Simulation summary

DFT (r2SCAN) run on SrPbMo₂O₈ (#82) finished: formation energy = -2.4 eV/atom